Task: estimate the MACE-MPA-0 (machine-learned potential) result for ScPtGa in #194.
Answer: elastic constant C44 31.05 GPa, Poisson's ratio (Hill average) 0.337, longitudinal speed of sound in a polycrystal 4.083 km/s, transverse speed of sound in a polycrystal 2.027 km/s and elastic Debye temperature 261.9 K

Q: What does SevenNet-0 (machine-learned potential) give for Ta4VC2N3 in #156?
A: The elastic constant C44 is 38.22 GPa, the Poisson's ratio (Hill average) is 0.363, the longitudinal speed of sound in a polycrystal is 5.475 km/s, the transverse speed of sound in a polycrystal is 2.537 km/s and the elastic Debye temperature is 383.3 K.

Q: What does MACE-MPA-0 (machine-learned potential) give for Fe3CoPt2 in #123?
A: The elastic constant C44 is 107.0 GPa, the Poisson's ratio (Hill average) is 0.321, the longitudinal speed of sound in a polycrystal is 4.928 km/s, the transverse speed of sound in a polycrystal is 2.529 km/s and the elastic Debye temperature is 355.6 K.

Task: estimate the GGA-PBEsol result for MgZrCuAg in #216.
Answer: elastic constant C44 60.60 GPa, Poisson's ratio (Hill average) 0.325, longitudinal speed of sound in a polycrystal 4.853 km/s, transverse speed of sound in a polycrystal 2.470 km/s and elastic Debye temperature 319.4 K

Q: What does PET-MAD-S 1.6+D3(BJ) (machine-learned potential) give for ZnAt2 in P42/nmc?
A: The elastic constant C44 is 9.34 GPa and the Poisson's ratio (Hill average) is 0.336.

Q: What does PET-OMat-S (machine-learned potential) give for Ta3IrGa5 in #189?
A: The elastic constant C44 is 63.88 GPa, the Poisson's ratio (Hill average) is 0.399, the longitudinal speed of sound in a polycrystal is 4.036 km/s, the transverse speed of sound in a polycrystal is 1.653 km/s and the elastic Debye temperature is 220.0 K.

Q: What does PET-OMat-S (machine-learned potential) give for La2Au in #164?
A: The elastic constant C44 is 18.35 GPa, the Poisson's ratio (Hill average) is 0.356, the longitudinal speed of sound in a polycrystal is 2.473 km/s, the transverse speed of sound in a polycrystal is 1.170 km/s and the elastic Debye temperature is 121.8 K.

Task: estimate the PET-OMat-S (machine-learned potential) result for Cs2MnCl4Br2 in I4/mmm.
Answer: elastic constant C44 4.63 GPa, Poisson's ratio (Hill average) 0.284, longitudinal speed of sound in a polycrystal 2.087 km/s, transverse speed of sound in a polycrystal 1.146 km/s and elastic Debye temperature 117.6 K

Task: estimate the PET-MAD-S 1.6 (machine-learned potential) result for Y3Au2Ga in #123.
Answer: elastic constant C44 32.12 GPa, Poisson's ratio (Hill average) 0.324, longitudinal speed of sound in a polycrystal 3.579 km/s, transverse speed of sound in a polycrystal 1.825 km/s and elastic Debye temperature 213.9 K

Q: What does HSE06 hybrid DFT give for Mn2Al2Ge in #164 (remark: doubtful)?
A: The elastic constant C44 is 33.89 GPa, the Poisson's ratio (Hill average) is 0.272, the longitudinal speed of sound in a polycrystal is 4.187 km/s, the transverse speed of sound in a polycrystal is 2.343 km/s and the elastic Debye temperature is 300.6 K.

Task: estimate the DFT-LDA result for NaCaBi in #216.
Answer: elastic constant C44 14.38 GPa, Poisson's ratio (Hill average) 0.280, longitudinal speed of sound in a polycrystal 3.261 km/s, transverse speed of sound in a polycrystal 1.802 km/s and elastic Debye temperature 187.2 K

Task: estimate the SevenNet-0 (machine-learned potential) result for LaCdAsO in P4/nmm.
Answer: elastic constant C44 14.63 GPa, Poisson's ratio (Hill average) 0.344, longitudinal speed of sound in a polycrystal 3.666 km/s, transverse speed of sound in a polycrystal 1.789 km/s and elastic Debye temperature 215.9 K

Q: What does GFN1-xTB (tight binding) give for Cu8Ag in #139?
A: The elastic constant C44 is 25.88 GPa, the Poisson's ratio (Hill average) is 0.381, the longitudinal speed of sound in a polycrystal is 3.701 km/s, the transverse speed of sound in a polycrystal is 1.625 km/s and the elastic Debye temperature is 224.0 K.

Q: What does MACE-MPA-0 (machine-learned potential) give for Ta2Ti3Ge in #166?
A: The elastic constant C44 is 65.43 GPa, the Poisson's ratio (Hill average) is 0.347, the longitudinal speed of sound in a polycrystal is 4.356 km/s, the transverse speed of sound in a polycrystal is 2.107 km/s and the elastic Debye temperature is 276.9 K.

Q: What does PET-OMAD-S (machine-learned potential) give for NbVMo2 in #123?
A: The elastic constant C44 is 41.42 GPa, the Poisson's ratio (Hill average) is 0.374, the longitudinal speed of sound in a polycrystal is 5.559 km/s, the transverse speed of sound in a polycrystal is 2.492 km/s and the elastic Debye temperature is 337.8 K.

Task: estimate the SevenNet-0 (machine-learned potential) result for Ti2CSb in #194.
Answer: elastic constant C44 54.73 GPa, Poisson's ratio (Hill average) 0.330, longitudinal speed of sound in a polycrystal 5.803 km/s, transverse speed of sound in a polycrystal 2.925 km/s and elastic Debye temperature 393.1 K

Q: What does PET-MAD-S 1.6 (machine-learned potential) give for MoAlC in #129?
A: The elastic constant C44 is 30.16 GPa, the Poisson's ratio (Hill average) is 0.350, the longitudinal speed of sound in a polycrystal is 6.714 km/s, the transverse speed of sound in a polycrystal is 3.224 km/s and the elastic Debye temperature is 465.8 K.

Task: estimate the Stillinger-Weber (force field) result for ordered Cd0.125Hg0.5Zn0.375S in #160.
Answer: elastic constant C44 25.15 GPa, Poisson's ratio (Hill average) 0.336, longitudinal speed of sound in a polycrystal 4.419 km/s, transverse speed of sound in a polycrystal 2.194 km/s and elastic Debye temperature 258.0 K

Task: estimate the PET-MAD-S 1.6 (machine-learned potential) result for LiSr2CuBi2 in P-6m2.
Answer: elastic constant C44 24.90 GPa, Poisson's ratio (Hill average) 0.203, longitudinal speed of sound in a polycrystal 3.311 km/s, transverse speed of sound in a polycrystal 2.021 km/s and elastic Debye temperature 217.1 K

Q: What does MACE-MPA-0 (machine-learned potential) give for ScIr2Al3 in #191?
A: The elastic constant C44 is 80.25 GPa, the Poisson's ratio (Hill average) is 0.292, the longitudinal speed of sound in a polycrystal is 5.131 km/s, the transverse speed of sound in a polycrystal is 2.779 km/s and the elastic Debye temperature is 365.2 K.

Q: What does PET-OMAD-S (machine-learned potential) give for CaAg2SeTe in #156?
A: The elastic constant C44 is 15.63 GPa, the Poisson's ratio (Hill average) is 0.347, the longitudinal speed of sound in a polycrystal is 3.442 km/s, the transverse speed of sound in a polycrystal is 1.667 km/s and the elastic Debye temperature is 192.7 K.

Q: What does PET-MAD-S 1.6 (machine-learned potential) give for BaLa2Au in #99?
A: The elastic constant C44 is 13.58 GPa, the Poisson's ratio (Hill average) is 0.297, the longitudinal speed of sound in a polycrystal is 2.541 km/s, the transverse speed of sound in a polycrystal is 1.365 km/s and the elastic Debye temperature is 137.8 K.

Task: estimate the PET-MAD-S 1.6 (machine-learned potential) result for AgIn2BiI6 in #146.
Answer: elastic constant C44 4.32 GPa, Poisson's ratio (Hill average) 0.415, longitudinal speed of sound in a polycrystal 2.023 km/s, transverse speed of sound in a polycrystal 0.770 km/s and elastic Debye temperature 75.05 K

Q: What does PET-OMat-S (machine-learned potential) give for Na2HfAs2 in P-3m1?
A: The elastic constant C44 is 30.17 GPa, the Poisson's ratio (Hill average) is 0.207, the longitudinal speed of sound in a polycrystal is 3.230 km/s, the transverse speed of sound in a polycrystal is 1.962 km/s and the elastic Debye temperature is 225.5 K.